ZrTa3C4 [Pm-3m], keeping the Ta3MoC4 lattice
functional: DFT-LDA
electronic density of states near the Fermi level (within about 0.2 eV): 0.279 states/eV per atom

Pd6Mg2B [Fm-3m]
functional: DFT (PBEsol)
electronic density of states near the Fermi level (within about 0.2 eV): 0.391 states/eV per atom
polycrystalline shear modulus in the Voigt-Reuss-Hill approximation: 57.65 GPa
aggregate Young's modulus Y (VRH): 154.4 GPa
elastic tensor component C11: 215.7 GPa
elastic tensor component C12: 131.9 GPa
elastic tensor component C44: 71.39 GPa

NiAu2InBi [P3m1], keeping the PdAu2InBi lattice
functional: HISS
electronic density of states near the Fermi level (within about 0.2 eV): 0.396 states/eV per atom

monoclinic cobalt monogermanide [C2/m]
functional: r2SCAN meta-GGA
electronic density of states near the Fermi level (within about 0.2 eV): 0.500 states/eV per atom

Ir3Co4Rh [P4mm], pressure: 4.5 GPa
functional: r2SCAN meta-GGA
electronic density of states near the Fermi level (within about 0.2 eV): 1.039 states/eV per atom
spin polarization near the Fermi level: -33.85 %
highest spin moment of any atom: 2.010 μB

CrRu2Ir6 [C2/m], +1.6% biaxial strain parallel to (001)
functional: DFT-LDA
electronic density of states near the Fermi level (within about 0.2 eV): 0.952 states/eV per atom

Fe3Sn [P63/mmc], spins 120° order
functional: AM05
electronic density of states near the Fermi level (within about 0.2 eV): 1.662 states/eV per atom
highest spin moment of any atom: 1.830 μB
energy difference E − E(ferromagnetic start): 235.6 meV per Fe atom
experiment: Fe3Sn (D0_19, P63/mmc): ordered moment = 2.27 μB (for Fe, 77 K)

Ti5Ir3 [Im-3m]
functional: LDA+SOC
electronic density of states near the Fermi level (within about 0.2 eV): 0.972 states/eV per atom